Calculated properties

## Ca2MgCo2 in Immm, on the lattice of Ca2MgRh2
HSE results
calculated band gap: 0.0 eV

## SrAuP in P-6m2, no. 187
r²SCAN results
calculated band gap: 0.0 eV

## Ga2AlNP2 in Imm2, no. 44
r2SCANh results
calculated band gap: 1.3 eV

## Pd3Sn in Pmmn, no. 59, fixed Ag3Sn cell
r²SCAN results
calculated band gap: 0.0 eV